Formula	Case	Functional	Remark	Static relative permittivity ε$_{r}$ normal to c at constant strain	ε$_{zz}$ (static, z ∥ c) at constant strain
wurtzite-structure Al$_{0.67}$Sc$_{0.33}$N with 4.17% of its cation sites occupied by La	relaxed lattice parameters and positions (zero stress), one Al$_{30}$Sc$_{16}$La$_{2}$N$_{48}$ SQS, no configurational averaging	r2SCAN	-	10.38	14.39
wurtzite-structure AlN with 8.33% of its cation sites occupied by In	(0001) film, -3% biaxial strain, one Al$_{44}$In$_{4}$N$_{48}$ SQS	PBEsol	not checked against measurements	8.16	9.55
wurtzite GaN doped with Hf (6.25% of cation sites), charge-compensated by cation vacancies (2.08% of cation sites)	relaxed lattice parameters and positions (zero stress), one Ga$_{44}$Hf$_{3}$N$_{48}$ SQS, no configurational averaging	PBEsol	not checked against measurements	10.56	12.00
wurtzite AlN with Sc on 41.7% of the cation sites	(0001) film at 0% biaxial strain, one quasi-random Al28Sc20N48 cell	LDA	not checked against measurements	10.18	15.75
wurtzite-structure GaN with 33.3% of its cation sites occupied by Lu	(0001) film, +3% biaxial strain, one Ga$_{32}$Lu$_{16}$N$_{48}$ SQS	r²SCAN+rVV10	not checked against measurements	11.37	15.29
wurtzite-structure AlN with 4.17% of its cation sites occupied by B	(0001) film, +2% biaxial strain, one Al$_{46}$B$_{2}$N$_{48}$ SQS	PBEsol	not checked against measurements	8.89	10.40
w-Al$_{0.67}$Sc$_{0.33}$N with 2.08% of the anion sites occupied by C and 2.08% by O	relaxed lattice parameters and positions (zero stress), one Al$_{32}$Sc$_{16}$CN$_{46}$O SQS, no configurational averaging	HSE06	-	9.28	13.33
wurtzite-structure AlN with 25% of its cation sites occupied by Y	relaxed lattice parameters and positions (zero stress), one Al$_{36}$Y$_{12}$N$_{48}$ SQS, no configurational averaging	r²SCAN+rVV10	-	9.84	12.49